First-principles data

compound  space group  case  functional  remark  result  measured
ordered Mg0.4Cd0.6Se0.2Te0.8  R3m  (11-20) facet, 4.5 Å slab  PBEsol  -  γ_surf 0.27 J/m2  -
MgAl2O4  I41/amd  Br substituting for O, 1 in 16  r2SCAN  doubtful  substitutional energy 9.43 eV  -
Ca2Cl2CuO2  I4/mmm  (100) facet, 7.6 Å slab  HSE06  doubtful: it includes the strain energy of another functional's geometry  γ_surf 0.68 J/m2  -
BaGeMg  Pnma  -  mBEEF  -  formation energy per atom -0.53 eV atom⁻¹  -
BiSbSe5Sn2  Cm  neutral Se-site vacancy (site 4 of 5), supercell of 36 atoms  BEEF-vdW  -  calculated highest occupied to lowest unoccupied eigenvalue gap 0.000 eV  -
Rh3SrZn2  P6/mmm  -  PBEsol  -  DOS near EF (about ±0.4 eV) 1.048 states/eV per atom; modulus of rigidity (Hill average) 54.98 GPa; VRH-averaged elastic modulus E 144.8 GPa; elastic constant C11 186.7 GPa; elastic constant C12 99.12 GPa; elastic constant C13 93.85 GPa  -
Zr2Ag3  P4/nmm  -  r2SCAN+D3(BJ)-ATM  -  formation energy per atom -0.08 eV atom⁻¹  -
Ca4IrO6  R-3c  Ba incorporated on the Ca sublattice (6-fold site), sublattice concentration 1/16  r2SCAN  doubtful: two programs disagree under PBEsol  substitutional energy 2.19 eV  -
Cu2Rh2Zn3  R-3m  -  PET-OMat-S (machine-learned potential)  -  modulus of rigidity (Hill average) 35.40 GPa; VRH-averaged elastic modulus E 98.13 GPa; elastic constant C11 241.9 GPa; elastic constant C12 107.6 GPa; elastic constant C13 93.63 GPa; elastic constant C33 221.9 GPa  -
ordered Cs0.5Na0.5C  Pbcm  Si incorporated on the C sublattice (5-fold site), sublattice concentration 1/16  vdW-DF-cx  doubtful: it includes the strain energy of another functional's geometry  substitutional energy 1.27 eV  -
Ag6ZnGa  P4/mmm  Cd substituting for Ga, 1 in 4  LDA  doubtful: it includes the strain energy of another functional's geometry  substitutional energy -0.12 eV  -
CHf4N  Cmmm  (010) facet, 15.1 Å slab  PBEsol  -  work function φ 3.48 eV  -
I2SSr2  C2/m  -  r2SCAN+D3(BJ)  doubtful  CBM effective mass 0.80 m_e  -
Li3O4Ta  I-43m  neutral O-site vacancy (next to 3 Li and 3 Ta), supercell of 32 atoms  DD-r2SCANH  -  calculated highest occupied to lowest unoccupied eigenvalue gap 3.714 eV  -
HfTaMn2  P4/mmm  (110) surface, 4.3 Å film  PBEsol  -  work function φ 4.26 eV  -
Au3CaY2  P4/mmm  (101) facet, 10.1 Å slab  PBEsol  -  DOS near EF (about ±0.2 eV) 0.759 states/eV per atom  -
Mn3Rb2S4  Ibam  neutral S-site vacancy, supercell of 36 atoms  HSE06  not the ground state  calculated maximum gap around the Fermi energy 1.658 eV; calculated highest occupied to lowest unoccupied eigenvalue gap 1.658 eV; total magnetization of the cell 60 μ_B; largest single-site spin moment (m_max) 4.522 μ_B  -
Al3Fe2Mn  -  film with its surfaces parallel to the (101) planes, film thickness ~8 Å, {310}-oriented with respect to the parent cubic axes, In in place of the outermost Al  PBEsol  doubtful  spin polarisation in the vicinity of the Fermi level -52.58 %  -
PbTe3Tl4  I4/mcm  Sb incorporated on the Te sublattice (10-fold site), dopant: Sb, 16.7%  r2SCAN  -  lattice constant a 8.867 Å; unit cell dimension c 13.38 Å; ⟨dNN⟩ (dopant site, 10-fold coordination) 3.526 Å; atomic volume change ΔΩ/Ω0 -1.503 %  -
Mg2LaAg  F-43m  -  r2SCAN+SOC  -  DOS near EF (about ±0.4 eV) 0.572 states/eV per atom  -
RhCu4Al5  P4/m  (101) surface, 10.9 Å film  HSE06  -  DOS near EF (about ±0.2 eV) 0.253 states/eV per atom  -
CsS3Sn  P-1  (110) facet, 10.8 Å slab  HSE06  -  calculated minimum direct band gap 3.075 eV  bulk CsS3Sn (triclinic, P-1): band gap 2.44 eV
AgMg6Pt5  P2/m  -  vdW-DF3-opt2  doubtful: it includes the strain energy of another functional's geometry  formation energy per atom -0.76 eV atom⁻¹  -
O3PbRb2  Pnma  (110) facet, 7.9 Å slab  PBEsol+D3  -  electron affinity (EA) 2.20 eV  -
MnN3Sr3  P63/m  -  HSEsol  -  largest single-site spin moment (m_max) 1.673 μ_B  -
NiPo  P63/mmc  (10-10) facet, 7.2 Å slab  LDA  -  work function φ 4.32 eV  -
TeV3  Pm-3n  Fe incorporated on the vanadium sublattice, sublattice concentration 1/24  r2SCAN  -  DOS near EF (about ±0.4 eV) 0.659 states/eV per atom; spin polarisation in the vicinity of the Fermi level 3.65 %; total magnetization of the cell 2.364 μ_B; largest single-site spin moment (m_max) 2.542 μ_B  -
La2FeZnC  P4/mmm  In substituting for Zn, 1 in 6  PBEsol+DMFT  -  maximum PM-phase persistent d-shell moment 0.742 μ_B; maximum instantaneous local moment of a d shell 1.950 μ_B  -
zinc-blende InAs  F-43m  Ca substituting for In, 1 in 16  PBEsol  doubtful  substitutional energy -0.21 eV  -
Ge6HfNi6  P6/mmm  (10-11) facet, 7.6 Å slab  r2SCAN  -  mean nearest-neighbour distance 2.414 Å; height difference between the highest and lowest nuclei in the film 6.202 Å; closest atom–atom distance 2.343 Å  -
ClSbSe  C2/m  -  HSE06+D3  -  calculated energy gap 1.54 eV  -
ordered In0.8Ga0.2N  Imm2  (100) facet, 6.9 Å slab  HSEsol  -  ionization energy 5.88 eV  -